Calculated properties

formula; system; theory; remark; result
the reaction Al(CH3)* + H* → Al* + CH4* on Al/Cu-terminated η2-CuAl(001) (axes b < c < a); -; harmonic transition-state theory on rev-vdW-DF2; "this method missed its lab check on barriers; a lower minimum lies just before the saddle"; "log10 of the forward rate constant in s⁻¹ (200 °C, per site at unit coverages) -1.8; log10 of the forward rate constant in s⁻¹ (300 °C, per site at unit coverages) 0.8; log10 of the forward rate constant in s⁻¹ (400 °C, per site at unit coverages) 2.5"
reaction AlH3(N(CH3)3)* → AlH3* + N(CH3)3* on Al-terminated θ-CuAl2(001) precovered with 2.2 hfac per nm²; 1.83 nm² cell, hfac: hexafluoroacetylacetonate; harmonic transition-state theory on r2SCAN+rVV10//rev-vdW-DF2; "the same calculation in rev-vdW-DF2 missed its lab check on clean surfaces' barriers; the surface itself rearranges; the layer rearranges into a lower form than its reference; the layer has a lower arrangement that the search missed; counts from the reactant's rearranged layer; the search may have missed a lower arrangement of the layer; no saddle, and the path may rise further; may be too fast, as any rise to the separated fragments isn't counted"; "log10 of the forward rate constant in s⁻¹ (200 °C) 3.5; log10 of the forward rate constant in s⁻¹ (300 °C) 5.5; log10 of the forward rate constant in s⁻¹ (400 °C) 6.8"